triclinic WOF4 in P-1, no. 2; HSE06 (remark: it relaxed far from the starting structure); calculated least direct gap 6.58 eV